DFT results

* monoclinic Y2O3 (space group C2/m, monoclinic), uniaxial strain ∥ [100]: +2.25%, transverse dimensions constant: PBEsol total energy per atom referenced to zero strain 4.122 meV per atom, tension-positive uniaxial stress 4.279 GPa
* CdSrAsI (space group R-3m, rhombohedral), biaxially strained by -1% in the (0001) plane: PET-OMat-S+D3(BJ) (machine-learned potential) total energy per atom referenced to zero strain 1.357 meV per atom, mean in-plane stress (negative in compression) -0.694 GPa
* Be4HgS5 (space group I-4m2, tetragonal), uniaxial strain ∥ [110]: -2%: PBEsol total energy per atom referenced to zero strain 1.795 meV per atom, tension-positive uniaxial stress -1.764 GPa
* Sn2Cs2Cl5I (space group Amm2, orthorhombic), biaxially strained by -1% in the (001) plane: MACE-MPA-0 (machine-learned potential) total energy per atom referenced to zero strain 1.018 meV per atom, mean in-plane stress (negative in compression) -0.430 GPa
* SnPbGe2Si8 (space group P1), +2.4% biaxial strain in the (010) plane: r2SCAN total energy per atom referenced to zero strain 13.35 meV per atom, mean in-plane stress (negative in compression) 3.768 GPa
* Ga4In2PAs5 (space group Pmm2, orthorhombic), uniaxial strain ∥ [001]: -3.6%, transverse dimensions constant: LDA total energy per atom referenced to zero strain 10.49 meV per atom, tension-positive uniaxial stress -4.034 GPa
* Ca4Po3Te (space group Pm-3m, cubic), biaxially strained by +1.2% in the (001) plane: PET-MAD-S 1.6 (machine-learned potential) total energy per atom referenced to zero strain 2.731 meV per atom, mean in-plane stress (negative in compression) 1.034 GPa
* NbTaAsP (space group Pmm2, orthorhombic), -3% biaxial strain parallel to (001), zero out-of-plane strain: SevenNet-l3i5 (machine-learned potential) total energy per atom referenced to zero strain 48.12 meV per atom, mean in-plane stress (negative in compression) -15.88 GPa
* GaAlIn2As2Sb2 (space group Pm, monoclinic), biaxially strained by +1.5% in the (001) plane: PBEsol total energy per atom referenced to zero strain 3.777 meV per atom, mean in-plane stress (negative in compression) 1.449 GPa
* BeS (space group P-3m1, trigonal), biaxially strained by -2% in the (0001) plane: rVV10 total energy per atom referenced to zero strain 9.299 meV per atom, mean in-plane stress (negative in compression) -4.561 GPa
* Ti3Mo2Si2C7 (space group R3m), -0.75% biaxial strain in the (0001) plane: HSE12 total energy per atom referenced to zero strain 1.701 meV per atom, mean in-plane stress (negative in compression) -3.087 GPa
* V2CaO6 (space group C2/m, monoclinic), uniaxial strain ∥ [001]: -0.5%: rev-vdW-DF2 total energy per atom referenced to zero strain 0.077 meV per atom, tension-positive uniaxial stress -0.253 GPa
* chalcopyrite ZnSiP2 (space group I-42d, tetragonal), uniaxial strain ∥ [110]: -3%: AM05 total energy per atom referenced to zero strain 7.993 meV per atom, tension-positive uniaxial stress -4.522 GPa
* zinc blende HgSe, +2% biaxial strain parallel to (110), zero out-of-plane strain: Stillinger-Weber (force field) total energy per atom referenced to zero strain 7.971 meV per atom, mean in-plane stress (negative in compression) 2.190 GPa
* B2 PdMn (space group Pm-3m, cubic), biaxially strained by -2% in the (110) plane: PET-OMat-S (machine-learned potential) (remark: not the ground state) total energy per atom referenced to zero strain 8.597 meV per atom, mean in-plane stress (negative in compression) -4.722 GPa
* ordered Ga0.5Al0.5N (space group R3m, rhombohedral), biaxially strained by -1% in the (0001) plane: r2SCAN total energy per atom referenced to zero strain 3.590 meV per atom, mean in-plane stress (negative in compression) -5.082 GPa